Simulation summary

Mn on one Al site paired with F displaced from the center of a second, vacant Al site in cubic Al (Fm-3m) (supercell with 108 lattice sites) was studied in RPBE on rescaled r2SCAN geometries (remark: not checked against measurements; may include binding to the vacancy beside F; may not be converged with the k-mesh; only an order of magnitude, with no vibrational entropy), where its log10 of the equilibrium association constant K = [XY]/([X][Y]) in dilute solution at 100 °C (pair and free-solute concentrations per host atom) equals 1.6 and its log10 of the equilibrium association constant K = [XY]/([X][Y]) in dilute solution at 400 °C (pair and free-solute concentrations per host atom) equals 1.3.
Within rev-vdW-DF2, the reaction Ni(EtCp)2* → Ni(cyclo[C(CHCH3)CHCHCHCH])(EtCp)* + H* on Ni/Si-terminated NiSi(111) precovered with 2.6 H per nm² (cell cross-section 1.54 nm^2) (remark: this method missed its lab check on clean surfaces' barriers; any barrier to entering the layer is left out) is found to have an energy of the activated complex relative to the reactant in the gas phase of -0.85 eV.
An Y atom occupying a Hf lattice site neighboring interstitial H (Y_Hf–H_i) in monoclinic HfO2 (P21/c) (charge -1, spin 1/2, about C1 symmetry, nucleus: Hf with 7 O at 2.04 to 2.26 Å, 5.64 Å from the atom with the most spin) was studied in PBEsol on HSE06 geometries (remark: this charge is never the stable one), where its integrated spin magnetization in the atom's Voronoi volume equals 0.013 electrons.
Within r2SCAN, an ordered alloy with Sn on 1 of 8 Ge sites in Ge (Fd-3m) (neutral Ge7Sn cell of symmetry P-43m, in shear on (111) along [11-2], other stresses relaxed) is found to have a strain normal to the shear plane at 1.4% shear strain of 0.0 %, a strain normal to the shear plane at 3.5% shear strain of 0.0 %, a strain normal to the shear plane at 7% shear strain of 0.1 %, a strain normal to the shear plane at 10.5% shear strain of 0.2 %, a strain normal to the shear plane at 14% shear strain of 0.4 % and a strain normal to the shear plane at 17.5% shear strain of 0.4 %.
Within PBEsol on HSE06 geometries, Au at a substitutional site neighboring Se at a substitutional site (Au_Si–Se_Si) in diamond cubic Si (charge +1, spin 1, about C3v symmetry, nucleus: Si with 4 Si at 2.35 to 2.36 Å, 5.92 Å from the atom with the most spin, mean of 6 alike) (remark: the ground state is unsure; the isotropic part lacks core polarization) is found to have an isotropic ²⁹Si hyperfine parameter A_iso of -10.8 MHz and a b(²⁹Si) (A∥ = a + 2b) of -2.21 MHz.
Within HSE06, a Rh atom occupying an Al lattice site (Rh_Al) in CuAu-ordered Ga0.5Al0.5As (P-4m2) (alloy with ordered site occupancies) is found to have a photoluminescence linewidth at room temperature for recombination of a conduction-band electron with the defect in charge state 0 of 0.23 eV.
The band of the C-C stretch of CH bonded to two C and Ir (mixed with the bend of CH bonded to two C and Ir; the higher in wavenumber of 2 such; one mode per cell) at the reacting site after the step RuCp2 → Ru(C5H5)* + C5H5* on p(2×2)-O on Ir(111) at a quarter monolayer in fcc hollows (supercell cross-section 1.0 nm²) was studied in rev-vdW-DF2 (remark: not checked against measurements; the product may have lower forms), where its per-cell infrared absorption intensity for light polarized normal to the surface equals 0.0 km/mol.
Within harmonic transition-state theory on rev-vdW-DF2, the reaction TiCpCl3* + SiCl3* → TiCpCl2* + SiCl4* on Si/Ti-terminated Ti5Si3(0001) (remark: this method missed its lab check on barriers; the program warned about an electronic state; close to its periodic image, so may depend on the cell's size; only an estimate, as no saddle converged) is found to have a lg(kf/s⁻¹) at 200 °C, site-normalised, unit coverages of -5.5, a lg(kf/s⁻¹) at 300 °C, site-normalised, unit coverages of -2.1 and a lg(kf/s⁻¹) at 400 °C, site-normalised, unit coverages of 0.3.
Within r2SCAN, Mg-doped wurtzite ZnS with Mg on 33.3% of cation sites (zero stress, single Zn32Mg16S48 SQS, monodomain state) (remark: not checked against measurements) is found to have a piezoelectric charge coefficient (d33) of 4.3 pm/V, a piezoelectric charge coefficient (d31) of -2.3 pm/V, a piezoelectric charge coefficient (d15) of -5.9 pm/V and an effective d33,f of a film clamped by its substrate, along c of 2.63 pm/V.
N occupying the oxygen site in underdense a-InGaZnO4 (ρ = 4.75 g cm⁻³) (first shell of the O site before the defect is introduced: Ga at 1.84 Å, In at 2.04 and 2.11 Å) was studied in r2SCAN (remark: a learned potential made the glass; not checked against measurements, and a related check on crystals missed; one site in one model), where its E(1+/1-) - E_VBM equals 0.91 eV.
A Cd atom occupying a Ga lattice site (Cd_Ga) in monoclinic Ga2O3 (octahedral Ga site, -1 charge state) was studied in PBEsol (partly with r2SCAN force constants) + T-matrix (remark: not checked against measurements; the defect's scattering is probably a little low; a charged defect's resonance can depend on the cell's size), where its frequency of the lowest phonon-scattering resonance, sharp or broad, determined from scattering phase shifts equals 2.4 THz.
One impact of a neutral 35 eV Ar atom on bare Mo(110) surface (normal incidence, aimed 0.1 Å from the topmost Mo atom, impact parameters 0.10 Å to top-layer Mo and 1.47 Å to Mo lying 2.1 Å below the top, slab temperature 0 K, at maximum force on the projectile) was studied in r2SCAN (remark: not checked against measurements; one trajectory, not a mean), where its E_pot relative to the resting slab plus the isolated projectile equals 25.92 eV.
Decohesion between adjacent (311) planes in cubic Ru (Fm-3m) (bulk interplanar distance at the cut d = 1.14 Å) was studied in r2SCAN (remark: not checked against measurements; r2SCAN probably overstates the clean faces' magnetism), where its ideal work of separation to form two surfaces relaxed with (1×1) periodicity equals 6.39 J/m2, its sum of the unrelaxed surface energies of the two cleavage faces (γ1 + γ2) equals 6.73 J/m2, its maximum traction under rigid separation equals 39.8 GPa, its crack opening at the maximum of the traction–separation curve equals 0.6 angstrom and its ideal work of separation per severed bond (no relaxation) equals 0.71 eV.
Within HSE06, a Li atom occupying a Mg lattice site neighboring a Na atom occupying a Mg lattice site (Li_Mg–Na_Mg) in periclase (MgO) (charge -1, spin 1/2, about Cs symmetry, nucleus: Na with 6 O at 2.20 to 2.26 Å, part of the defect, 2.26 Å from the atom with the most spin) (remark: HSE06, which gave the structure, may spread the hole too far) is found to have a ²³Na quadrupolar coupling constant CQ of 2.76 MHz, a ηQ of 0.03, an integrated spin magnetization in the atom's Voronoi volume of 0.001 electrons and a s-projected spin magnetization within the atom's PAW sphere of -0.001 electrons.
Within RPBE, HfC (Fm-3m) (in tension along [110], other stresses relaxed) (remark: the same calculation in r2SCAN missed its lab check; in r2SCAN an instability sets in before the peak) is found to have a theoretical tensile strength, taken at the first true-stress peak of 52.8 GPa.
Within r2SCAN, N on O's site next to W on In's site in bixbyite In2O3 (Ia-3) (charge +2, C1 symmetry, local vibrational mode: the 2nd highest of 6, mostly of atoms other than the defect's N) (remark: its lab check passed, but had no case like this) is found to have an ω_harm of 692 1/cm and a harmonic vibrational frequency with the defect's ¹⁴N replaced by ¹⁵N of 691 1/cm.
gaseous OsO3F (name: fluorotrioxoosmium) was studied in G0W0@ωB97X-D3(BJ)//ωB97X-D3(BJ) (remark: not checked against measurements), where its BE of occupied level 13 (levels counted from the highest, degeneracies grouped) equals 17.8 eV, its BE of occupied level 14 (levels counted from the highest, degeneracies grouped) equals 17.9 eV, its BE of occupied level 15 (levels counted from the highest, degeneracies grouped) equals 29.6 eV, its BE of occupied level 16 (levels counted from the highest, degeneracies grouped) equals 30.8 eV and its BE of occupied level 17 (levels counted from the highest, degeneracies grouped) equals 37.1 eV.
Within r2SCAN on HSE06 geometries, a Ga atom occupying an Al lattice site neighboring a N atom occupying an O lattice site (Ga_Al–N_O) in α-Al2O3 (charge +2, spin 1/2, about C1 symmetry, nucleus: O with 4 Al at 1.84 to 2.01 Å, 2.41 Å from the atom with the most spin) is found to have a ¹⁷O quadrupole coupling constant of 2.11 MHz and an integrated spin magnetization in the atom's Voronoi volume of 0.086 electrons.
Within harmonic transition-state theory on r2SCAN+rVV10//rev-vdW-DF2, the reaction Si3H8* → SiH3SiH2SiH2* + H* on Si-terminated Mo3Si(110) precovered with 8.9 Cl per nm² (1.35 nm² cell) (remark: the same calculation in rev-vdW-DF2 missed its lab check on clean surfaces' barriers; the surface itself rearranges; the layer rearranges into a higher form than its reference, and a lower one may exist; an adsorbed state may be short-lived; the barrier may be too high, as the path starts above the reactants' lowest state; the saddle has no imaginary mode on a rigid slab; the barrier may be too low, as DFT didn't follow the whole path) is found to have a log10 of the reverse reaction rate per site in s⁻¹ at unit coverages and 300 °C of 0.5.
the reaction Rh(EtCp)(chd)* → Rh(EtCp)* + chd* on Rh(211) precovered with 11.2 H per nm² (1.78 nm² cell, chd: 1,3-cyclohexadiene) was studied in RPBE//rev-vdW-DF2, where its energy of the activated complex relative to the reactant in the gas phase equals 0.54 eV and its change in apparent activation energy relative to the clean surface, both measured from the gas phase equals 0.95 eV.
the dissociation of adsorbed Si2H6 into adsorbed SiH3SiH2 and H on Co/Si-terminated CoSi(100) at a preadsorbed Si coverage of 13.7 nm⁻² (cell cross-section 1.17 nm^2) was studied in rev-vdW-DF2 (remark: not checked against measurements), where its reaction energy at infinite separation of the adsorbed species equals -1.06 eV.
Within r2SCAN on r2SCAN+rVV10 geometries, a surface N atom (bonded to 5 Ta, and to W of the adsorbate; 0.6 Å below the adsorbate-free surface's top heavy atom) beside intact adsorbed WCl5 on bare cubic TaN(100), distorted (coverage 0.65 per nm²) (remark: the thin slab distorts; the surface is metastable, as it has a lower form) is found to have a ground-state Bader charge of N of -1.74 e and a Bader charge on N in the core-hole state, including the charge of the hole of -1.45 e.
Within r2SCAN, a B atom occupying a Ga lattice site neighboring a Mg atom occupying a Ga lattice site (B_Ga–Mg_Ga) in ZB GaAs (charge -1, Cs symmetry, local vibrational mode: the 2nd highest of 6) is found to have an ω_harm of 489 1/cm, a harmonic vibrational frequency (64-site supercell, single k-point) of 496 1/cm and an ω_harm (defect B: ¹¹B → ¹⁰B) of 511 1/cm.
Within HSE06 on r2SCAN geometries, Ge (Fd-3m) with Cd on 1.56% of the Ge sites (6.8×10²⁰ cm⁻³) (periodic array of neutral dopants, at the undoped r2SCAN lattice, no spin-orbit coupling, conduction band edge taken at L) (remark: this method missed its lab check) is found to have an increase in the absorption threshold energy on adding the same number of holes to the undoped host in jellium of 0.837 eV, an optical effective mass of the undoped host with the same number of holes in a jellium background of 0.315 m0 and an unscreened plasma energy of the undoped host at the same hole concentration with a jellium background of 2.45 eV.